Task: estimate the HSE06 result for the H interstitial near the Al2O3/4H-SiC(0001) interface (4.9 Å into the amorphous Al2O3 from interface 1, the Si face, (0001), of 4H-SiC against Al2O3, bonded to 1 O at charge +1, bonded to 2 Al at charge -1) (remark: one site in one model; one charge is only metastable; this method missed its lab check).
Answer: transition level above valence band of 4H-SiC (+1/0) 3.68 eV, transition level below conduction band of 4H-SiC (+1/0) -0.55 eV, transition level above valence band of amorphous Al2O3 (+1/0) 5.74 eV and transition level below conduction band of amorphous Al2O3 (+1/0) -0.31 eV

Task: estimate the HSE06 result for a dangling bond of Si3≡C• type near the SiO2 interface with both polar faces of 4H-SiC (model 3) (0.9 Å inside 4H-SiC from interface 2, SiO2/4H-SiC on the (000-1) C face) (remark: one site in one model; this method failed its lab check).
Answer: transition level above valence band of 4H-SiC (0/-1) 1.96 eV